Simulation summary

Task: estimate the r2SCAN+rVV10//rev-vdW-DF2 result for the reaction Ru(cyclo[CCH2CH2CHCHCH2CH2CH])* → Ru* + cyclo[CCH2CH2CHCHCH2CH2CH]* on Ru(0001) (remark: this method puts whole depositions too far uphill).
Answer: reaction energy for separately adsorbed reactants and products -0.18 eV

Q: What does RPBE//rev-vdW-DF2 give for MoOI* dissociation to MoO* + I* at the (111) surface of molybdenum (remark: this method puts whole depositions too far uphill)?
A: The reaction energy for separately adsorbed reactants and products is -0.11 eV.